DFT results

r²SCAN run on Pb₂SnTiS₆ (space group Amm2, no. 38) (remark: doubtful: it includes the strain energy of another functional's geometry) finished: formation enthalpy = -0.72 eV/atom
PET-OMat-S (machine-learned potential) run on TaTiSi₂ (space group Cmmm, no. 65), -3% biaxial strain in the (001) plane (remark: without LO-TO splitting) finished: highest Γ-point phonon frequency = 379 1/cm
PBEsol run on Zr2Nb3N5 (space group I4/mmm) finished: mean atomic volume = 11.0 Å³ per atom
HSE06 run on AlI₃, atomically thin sheet, +2% biaxial strain in its plane finished: calculated E_gap = 3.45 eV
PBE run on PtIr₃Ge₂Si₂ (space group Amm2, no. 38) finished: formation enthalpy = -0.32 eV/atom
LDA run on MoAl (space group Cmmm, no. 65), +4.5% uniaxial strain along [100] finished: electronic DOS in a window of about ±0.2 eV centered on the Fermi energy = 0.663 states/eV per atom
PBE run on TaW3Si8 (space group I4/mmm), +3% uniaxial strain along [001] finished: mean atomic volume = 14.2 Å³ per atom
rev-vdW-DF2 run on HfSSe (space group P2/m, no. 10), +1.5% biaxial strain in the (100) plane finished: calculated E_gap = 0.60 eV
PBEsol run on OsFe₅Pt₂ (space group Cmmm, no. 65) finished: total magnetic moment per atom = 1.42 μ_B/atom
PBE run on CoCrGe₂ (space group P2₁, no. 4) finished: mean atomic volume = 13.1 Å³ per atom
PBE run on Ba₃TaPb₂O₉ (space group P4/mmm, no. 123) finished: electronic DOS in a window of about ±0.4 eV centered on the Fermi energy = 0.067 states/eV per atom
PET-OMat-S (machine-learned potential) run on Ge₃Si (space group P3m1, no. 156), -1.5% biaxial strain in the (0001) plane (remark: without LO-TO splitting) finished: highest Γ-point phonon frequency = 393 1/cm